Formula & Symmetry & Case & Method & Remark & Result \\
\hline
Pb2HfSnO6 & Pmm2 & -2% biaxial strain in the (010) plane & GGA-PBE & - & E_strain 9.293 meV/atom; half-trace of the in-plane stress tensor (compression negative) -5.115 GPa \\
CoNi2PtSi4 & Pm, no. 6 & uniaxial strain ∥ [001]: -2% & GFN1-xTB (tight binding) & doubtful: it relaxed to a cell whose proportions differ from the given one's by over 8% & E_strain 1.767 meV/atom; uniaxial stress (+ tensile, − compressive) -2.077 GPa \\
InScN2 & Pna21 & +2.4% uniaxial strain along [100] & PET-OMAD-S (machine-learned potential) & - & E_strain 3.119 meV/atom; uniaxial stress (+ tensile, − compressive) 2.794 GPa \\
CdO8W2Zn & P2, no. 3 & uniaxial strain ∥ [010]: -1.5% & PET-OMat-S (machine-learned potential) & - & E_strain 0.876 meV/atom; uniaxial stress (+ tensile, − compressive) -1.551 GPa \\
Al2CdHfO6 & P-3m1, no. 164 & under biaxial strain of +1.5% in the (0001) plane & GGA-PBEsol & - & E_strain 3.398 meV/atom; half-trace of the in-plane stress tensor (compression negative) 3.151 GPa \\
rhombohedral aluminum carbide & - & under biaxial strain of -0.8% in the (0001) plane & PET-OMat-S (machine-learned potential) & - & E_strain 2.056 meV/atom; half-trace of the in-plane stress tensor (compression negative) -3.549 GPa \\
BiSbTe3 & P3m1, no. 156 & uniaxial strain ∥ [11-20]: +3% & rev-vdW-DF2 & - & E_strain 4.216 meV/atom; uniaxial stress (+ tensile, − compressive) 1.302 GPa \\
NbRu6Ta & P4/mmm, no. 123 & uniaxial strain ∥ [100]: +1.5% & GGA-PBEsol & doubtful & E_strain 2.303 meV/atom \\
SnC (tin carbide) & R3m, no. 160 & under biaxial strain of +1.5% in the (0001) plane & HSE & doubtful: it includes the strain energy of another functional's geometry & E_strain 18.65 meV/atom \\
As2Ga4NP & I-4, no. 82 & (001) plane strained biaxially by +2%, remaining dimensions unchanged & GGA-PBEsol & - & E_strain 9.196 meV/atom; half-trace of the in-plane stress tensor (compression negative) 3.815 GPa \\
HfNbO6Sr2 & P4/mmm, no. 123 & uniaxial strain ∥ [001]: +1.5% & PET-OMat-S (machine-learned potential) & - & E_strain 2.723 meV/atom; uniaxial stress (+ tensile, − compressive) 4.162 GPa \\
W4Mo3 & Fmm2 & -0.5% biaxial strain in the (001) plane & EAM (force field) & - & E_strain 1.296 meV/atom; half-trace of the in-plane stress tensor (compression negative) -2.653 GPa \\
MnFe2PdB2 & Cmm2 & +3% biaxial strain in the (100) plane & PET-OMat-S (machine-learned potential) & - & E_strain 16.77 meV/atom; half-trace of the in-plane stress tensor (compression negative) 8.827 GPa \\
GaIn2O6Sc & R3, no. 146 & uniaxial strain ∥ [1-100]: -2% & GGA-PBEsol & - & E_strain 3.151 meV/atom; uniaxial stress (+ tensile, − compressive) -4.195 GPa \\
Sn3PbS2Se2 & - & sheet, +1.5% biaxial strain in its plane & GGA-PBE & - & E_strain 2.897 meV/atom; mean normal membrane stress (tension positive) 0.657 N/m \\
skutterudite iridium triantimonide & - & uniaxial strain ∥ [111]: -0.8% & r²SCAN & - & E_strain 0.757 meV/atom; uniaxial stress (+ tensile, − compressive) -1.206 GPa \\
cubic Ba2BiO6Sb & - & uniaxial [111] strain of +2%, laterally clamped & SevenNet-0 (machine-learned potential) & - & E_strain 3.579 meV/atom; uniaxial stress (+ tensile, − compressive) 3.445 GPa \\
AgAl4 & P-6m2, no. 187 & under biaxial strain of +1% in the (11-20) plane & EAM (force field) & doubtful: it relaxed to a cell whose proportions differ from the given one's by over 8% & E_strain 1.379 meV/atom; half-trace of the in-plane stress tensor (compression negative) 1.272 GPa \\
InGaZnO4 (IGZO) & R3m, no. 160 & uniaxial [11-20] strain of +1%, laterally clamped & SevenNet-l3i5 (machine-learned potential) & - & E_strain 0.847 meV/atom; uniaxial stress (+ tensile, − compressive) 2.211 GPa \\
TiWRuAl2 & I4mm & +1% uniaxial strain along [100] & r²SCAN & doubtful & E_strain 0.240 meV/atom \\
Cd2SSe & P3m1, no. 156 & under biaxial strain of -1.5% in the (0001) plane & GGA-PBEsol & - & E_strain 3.623 meV/atom; half-trace of the in-plane stress tensor (compression negative) -1.380 GPa \\
BN (boron nitride) & Fmm2, no. 42 & uniaxial strain ∥ [100]: +1.2% & HSE & doubtful: it includes the strain energy of another functional's geometry & E_strain 6.982 meV/atom \\
CaHfO2F2 & R3m & -2.4% uniaxial strain along [11-20], other dimensions held & GGA-PBE & - & E_strain 4.848 meV/atom; uniaxial stress (+ tensile, − compressive) -5.353 GPa \\
In6AlP4As3 & R3m & -0.5% uniaxial strain along [0001] & DFT-LDA & - & E_strain 0.214 meV/atom; uniaxial stress (+ tensile, − compressive) -0.542 GPa \\